Mg3La (Fm-3m), Ca substituting for La, 1 in 8 by DFT (PBEsol) (remark: doubtful) -> substitution energy 0.25 eV
ordered Sn₀.₃₇₅Ge₀.₆₂₅ (R3), Si substitutional on Ge (next to 4 Ge), 1/20 substitution by DFT (PBE) -> substitution energy 0.16 eV
Ni₄Pd₃Ge₄Si (Fmm2), Co substitutional on Pd (site 1 of 2), 1/6 substitution by DFT (PBEsol) -> substitution energy 0.98 eV
Si₄CGe₃ (Amm2), Al substitutional on Si (next to 2 C), 1/16 substitution by DFT (PBE) -> substitution energy -1.03 eV